First-principles data

## bare (110) surface of rutile SnO2, ligand transfer O* + SO2Cl2 → O-SO2Cl* + Cl*, which hands Cl to a top Sn atom (originally bonded to 5 O), surface unit cell of 1.29 nm²
r2SCAN+rVV10 results
remark: sensitive to the slab's thickness
length of the new Cl-Sn bond in the product: 2.35 Å
length of the new S-O bond in the product: 1.58 Å